ordered Sn₀.₃₇₅Si₀.₆₂₅ (Pm)
functional: r2SCAN
formation energy: 0.1 eV per atom

matlockite-type SrFBr (P4/nmm), (100) surface, 8.3 Å film
functional: r2SCAN
calculated minimum direct band gap: 5.049 eV

lanthanum lutetium oxide (P3m1)
functional: HSE06
calculated band gap: 5.7 eV
expt.: LaLuO3 (perovskite, Pnma): optical gap 5.6 eV

ordered Si₀.₅Ge₀.₅ (100) (Pmma), H-capped slab of thickness 9.8 Å
functional: HSEsol
ionisation energy: 4.9 eV

MoSeTe (P3m1), sheet, 1 layer
functional: PBE+D3(BJ)
remark: doubtful
E_vac − E_CBM: 4.1 eV

SnGe2Se2Te (P3m1), (11-20) surface, 4.2 Å film
functional: PBE
average nearest-neighbor distance: 2.674 Å
slab thickness d between the centres of the outermost atoms: 2.036 Å
shortest interatomic distance: 2.615 Å

Ga₂Al₂As₃Sb (R3m), neutral missing aluminum atom (VAl) (next to 1 As and 3 Sb), 32-atom cell, μi = μi(pure element)
functional: PET-OMat-S (machine-learned potential)
formation energy: 1.9 eV

HfSiS (100) (P4/nmm), 7.0 Å slab
functional: PBEsol
γ_surf: 1.7 J/m^2

ordered AlP₀.₂As₀.₈ (R3m)
functional: PBE
effective mass of electrons: 0.33 m_e

Ag₂CuSb (Pmn2₁)
functional: PBE+D3(BJ)
DOS within ~0.2 eV of EF: 0.236 states/eV per atom

ferruccite (NaBF4) (Cmcm), (001) surface, 10.4 Å film
functional: PBE
E_vac − E_CBM: 1.7 eV

InGa₂Al₃N₆ (P3m1), neutral indium on the gallium site (InGa) (site 2 of 2), cell size N_atoms = 36
functional: PBE
calculated largest gap near EF: 1.113 eV
calculated energy separation between the highest filled and lowest empty states: 1.113 eV

VW₂NbS₈ (Pmm2)
functional: optB88-vdW
remark: doubtful: the average over energy may be far from the value at the Fermi level itself, and can even change the other way
DOS within ~0.4 eV of EF: 0.450 states/eV per atom

ordered Li₂Se₀.₇₅S₀.₂₅ (Pm-3m)
functional: PBE
one-third of the trace of the high-frequency dielectric tensor: 4.237
mean long-wavelength refractive index: 2.058
Δn (ne − no): 0.000

Hf₃Ti₂MoN₆ (P-62m)
functional: LDA
DOS within ~0.4 eV of EF: 0.347 states/eV per atom
formation energy referenced to the P-6m2 phases of HfTiN₂ and HfMoN₂: -45.14 meV atom⁻¹

ordered Sr₀.₅Ca₀.₅H₂ (010) (Pmc2₁), 20.8 Å slab
functional: BLYP+D3(BJ)
calculated band gap: 3.2 eV

NbMo₃As₄ (Pm), neutral missing molybdenum atom (VMo) (site 1 of 3), biaxially strained by -1% in the (001) plane (ordered-cell indices), supercell of 32 atoms, chemical potentials of the pure elements
functional: PBEsol
formation energy: 0.9 eV

NiPt₃As₈ (R-3)
functional: PBEsol
mass density: 9.956 g/cm³
average nearest-neighbor distance: 2.415 Å
a-axis lattice constant: 8.375 Å
lattice constant c: 10.24 Å
mean nearest-neighbour (NN) distance of platinum for a coordination number of 6: 2.490 Å
mean nearest-neighbour (NN) distance of nickel for a coordination number of 6: 2.397 Å

Sn₂GeS₂Se₄, neutral missing sulfur atom (VS) (next to 2 Ge and 1 Sn) in a sheet, cell size N_atoms = 27
functional: HSE06
remark: doubtful
E_vac − E_CBM: 4.7 eV

HfTi₃N₄Cl₄ (Cmm2)
functional: LDA
directional harmonic mean hole mass ⟨1/mh*⟩⁻¹: 0.337 m_e

MnCoSb₆ (C2/m)
functional: PBEsol
DOS within ~0.4 eV of EF: 0.467 states/eV per atom
spin polarization near EF: -72.08 %
max. atomic spin moment ms: 2.066 μ_B

Sr2MgB2S6 (C2/m), (100) surface, 4.8 Å film
functional: HSE06@PBE
calculated minimum direct band gap: 3.062 eV

rock-salt titanium mononitride (110) (Fm-3m), 5.9 Å slab
functional: PBE
electron work function: 3.3 eV
expt.: TiN (Fm-3m): work function 4.6 eV

ordered WS₁.₅Se₀.₅ (P-6m2)
functional: PBE+D3(BJ)
calculated largest gap near EF: 0.496 eV
calculated energy separation between the highest filled and lowest empty states: 0.496 eV